Simulation summary

With LDA, we obtain for a sheet of FeSe [P4/nmm] (1 layer) (remark: doubtful) a D(E) averaged from about 0.2 eV below to about 0.2 eV above EF of 0.731 states/eV per atom.
Calculations on the (110) facet of NiPtCoFe [#99] (7.3 Å thick film) with r2SCAN yield a D(E) averaged from about 0.2 eV below to about 0.2 eV above EF of 0.803 states/eV per atom, a spin polarization near the Fermi level of -54.96 % and a maximum atom-resolved spin moment of 3.204 μB.